Calculated properties

According to vdW-DF2, TiCl₄ on a distorted clean cubic TaN(100) surface (non-dissociative adsorption, θ = 0.65 nm⁻²) (remark: the thin slab distorts; the surface is metastable, as it has a lower form) has a shortest adsorbate–surface Ti–Ta distance of 2.87 Å.